When neutral V_Bi in AlBiO6Sr2 (P21/c, No. 14) (40-atom host supercell) is calculated with GW (G0W0 from r²SCAN), the calculated gap between filled and empty levels is 0.832 eV.
We ran CAM-B3LYP on P_S in Br5Cs2NbS (I4mm, No. 107) (1/4 substitution) and found that its calculated gap between filled and empty levels is 3.939 eV, its net spin moment of the cell is 1 μB and its largest spin moment on one atom is 0.357 μB.